formula  space group  theory  remark  alloy formation enthalpy from the P4/mmm parent compounds Ti3WZn2 and Sc3WZn2 [meV/atom]
ScTi5W2Zn4 intermetallic  I4/mmm  GGA-PBEsol  doubtful: the cell and its end members may not have kept one structure  -29.29